DFT results

Q: What does HSE06 hybrid DFT give for the vacancy-Mg pair (V_{B}–Mg_{B}) in c-BN (charge state -1, total spin 1/2, approximate point group C1) (remark: the ground state is unsure)?
A: The net spin on all the B atoms is -0.01 electrons, the net spin on all the Mg atoms is 0.00 electrons and the net spin on all the N atoms is 1.02 electrons.